Calculated properties

Crystal	Case	Theory	Remark	Log10 of the equilibrium constant at 25 °C
aqueous ligand substitution [Hf(OH)4(H2O)2] + C4H7NO4 → [Hf(C4H6NO4)(OH)3(H2O)2] + H2O	ligand, in any protonation state: L-aspartate	ωB97M-V/C-PCM//B3LYP-D4 with no outer waters	not checked against measurements, and ωB97M-V/SMD's mean absolute error on binding constants is 9.3 log units	9.2
aqueous ligand substitution [WO2(C2HO4)(C2H2O4)(OH)(H2O)] + C2H2O4 → [WO2(C2HO4)2(C2H2O4)(H2O)] + H2O	ligand, in any protonation state: oxalate	r2SCAN-D4/SMD//B3LYP-D4 with no outer waters	not checked against measurements, and ωB97M-V/SMD's mean absolute error on binding constants is 9.3 log units	-4.7